According to r²SCAN+rVV10, Ir$_{5}$Co$_{3}$ (P4/mmm, No. 123) has a volume per atom of 12.9 Å³ per atom.
At the rVV10 level, TiSn$_{3}$Te$_{8}$ (P2/m, No. 10) shows a crystallographic density D$_{x}$ of 6.109 g/cm³, a mean NN distance of 2.970 Å, a unit-cell parameter a of 6.050 Å, a b of 4.223 Å, a unit-cell edge length c of 15.18 Å and a lattice parameter β (conventional cell) of 93.16 deg.
At the MS2 level, AlVO4 (F-43m) (at 6 GPa) shows a computed E$_{gap}$ of 3.94 eV.
According to PBEsol, Ca$_{5}$Au$_{2}$O$_{8}$ (I4/mmm, No. 139) has an E$_{f}$ of -2.12 eV/atom.
According to HISS, Co$_{2}$ZnGe (Cmmm, No. 65) has a volume per atom of 11.2 Å³ per atom.
According to SevenNet-0 (machine-learned potential), ordered ZnGa$_{1.5}$Al$_{0.5}$O$_{4}$ (R$\bar{3}$m, No. 166) has an E$_{f}$ of -2.02 eV/atom.
According to r²SCAN, CdI2-type palladium ditelluride ([11$\bar{2}$0] axis strained uniaxially by +1%) (remark: without LO-TO splitting) has a highest Γ-point phonon frequency of 178 1/cm.
At the SCAN level, LaMg$_{4}$Ge$_{3}$ (P4/mmm, No. 123) shows a density of states N(E) averaged over approximately E$_{F}$ ± 0.2 eV of 0.320 states/eV per atom.